{"compound": "loss of a C atom from CCCCC* to the Si-terminated CoSi₂(111) surface, leaving CCCC* + C*", "method": "optB88-vdW//rev-vdW-DF2", "remark": "the same calculation in rev-vdW-DF2 missed its lab check; the surface itself rearranges; the barrier may be far too high, as the path may not begin at the reactant's lowest pose", "barrier height from the adsorbed reactant to the transition state [eV]": 1.54}